DFT results

HSE12 gives Zn$_{2}$CdS$_{2}$Se in R3m a calculated largest eigenvalue gap in the neighborhood of the Fermi level of 2.068 eV and a calculated gap between the highest occupied and lowest unoccupied levels of 2.068 eV.
HSEsol gives neutral antisite calcium on the barium sublattice (Ca$_\text{Ba}$) in ZnCaBaS$_{3}$ in Cmcm (36-atom cell) a calculated largest eigenvalue gap in the neighborhood of the Fermi level of 3.052 eV and a calculated gap between the highest occupied and lowest unoccupied levels of 3.052 eV.